Calculated properties

monoclinic ThU4O10 (C2) | r2SCAN+U shifted to the HSE06 gap | refractive index at long wavelengths: 2.21 | electronic permittivity: 4.86 | refractive index at 589 nm: 2.31 | birefringence at long wavelengths: 0.037 | birefringence at 589 nm: 0.054 | onset of direct absorption at 1 per μm: 2.71 eV
orthorhombic LaGdS3 (Pnma) | DFT (r2SCAN) | formation energy: -2.45 eV per atom
Ca5PdAg2 (Pbam) | DFT (r2SCAN) | plasma frequency: 3.14 eV | rms Fermi velocity: 4.51 ×10⁵ m/s | resistivity times mean free path: 23.6 ×10⁻¹⁶ Ω m² | lowest plasma frequency: 2.54 eV | highest plasma frequency: 3.42 eV | resistivity times mean free path along best axis: 20.3 ×10⁻¹⁶ Ω m²
orthorhombic CuCrHfS4 (Imma) | DFT (r2SCAN) | mean spins with what they induce (Cr): 3 μB
monoclinic Na3CrO4 (P21) | r2SCAN+U | mean Bader basin volume (Na): 9.2 Å³ | mean Bader basin volume (Cr): 7.9 Å³ | mean Bader basin volume (O): 20.2 Å³
Cu2ZnGeSe2S2 (Fmm2) | DFT (r2SCAN) | electrons per atom (filled shells, Cu 3d): 9.8 | band centre from the valence band top (filled shells, Cu 3d): -2.08 eV | electrons per atom (filled shells, Zn 3d): 10 | band centre from the valence band top (filled shells, Zn 3d): -7.55 eV | electrons per atom (filled shells, Ge 4s): 1.3 | band centre from the valence band top (filled shells, Ge 4s): -10.62 eV
AuAlSe2 (I-42m) | hybrid DFT (HSE06) | computed band gap: 2.81 eV
monoclinic CrP2O7 (P21/c) | r2SCAN+U | nearest neighbours (P–O): 1.50 Å | nearest neighbours (Cr–O): 1.84 Å
HfZrP2 (P-3m1) | DFT (r2SCAN) | reflectance (450 nm): 41 % | reflectance (550 nm): 52 % | reflectance (633 nm): 54 % | reflectance (650 nm): 54 %
monoclinic MnSn2F6 (C2/c) | r2SCAN+U | bulk over shear modulus: 1.04 | longitudinal sound speed: 2.51 km/s | transverse sound speed: 1.63 km/s | mean sound speed: 1.79 km/s | Debye temperature: 203 K | minimum lattice thermal conductivity: 0.47 W/(m K)
tetragonal Ni2ZnAl2 (P4/mbm) | DFT (r2SCAN) | states at the Fermi level per eV per atom of its element (Ni 3d): 0.25 | states at the Fermi level per eV per atom of its element (Zn 3d): 0.005 | states at the Fermi level per eV per atom of its element (Al 3p): 0.18
Ba2I3Br (C2/m) | r2SCAN+rVV10 | electron effective mass: 1.30 electron masses
CoPtAl2 (Fm-3m) | DFT (r2SCAN) | log moment slope with log volume: 0.88 | hydrostatic bulk modulus: 182 GPa
rhombohedral Li4NCl (R-3m) | DFT (r2SCAN) | distance to the next valence band: 0.00 eV
tetragonal BaCa4Au4 (P42/n) | DFT (r2SCAN) | electrons per atom (filled shells, Ba 5p): 6.0 | band centre from the Fermi level (filled shells, Ba 5p): -14.47 eV | electrons per atom (filled shells, Au 5d): 9.9 | band centre from the Fermi level (filled shells, Au 5d): -4.77 eV
tetragonal In2AsSe (P4/mmm) | DFT (r2SCAN) | absorption of a small sphere in water (400 to 700 nm): 10 μm²/μm³ | absorption of a small sphere in water (700 to 1350 nm): 11 μm²/μm³